{"compound": "SrPdSb3", "space_group": "I4mm, #107", "method": "r2SCAN+rVV10+SOC", "density of states within about 0.2 eV of the Fermi level [states/eV per atom]": 0.382}
{"compound": "TaTi7N4", "space_group": "P3m1", "method": "MACE-MPA-0 (machine-learned potential)", "elastic constant C44 [GPa]": 36.63, "Poisson's ratio (Hill average)": 0.335, "longitudinal speed of sound in a polycrystal [km/s]": 6.670, "transverse speed of sound in a polycrystal [km/s]": 3.322, "elastic Debye temperature [K]": 478.3}
{"compound": "C6H13ClN2", "space_group": "Cmc2_1, #36", "system": "at 3 GPa", "method": "rev-vdW-DF2", "electron effective mass [electron masses]": 1.01}
{"compound": "ordered AgCl0.5I0.25Br0.25", "space_group": "Aem2, #39", "method": "GFN1-xTB (tight binding)", "remark": "doubtful", "hole mass (harmonic mean over directions) [m_e]": 1.160}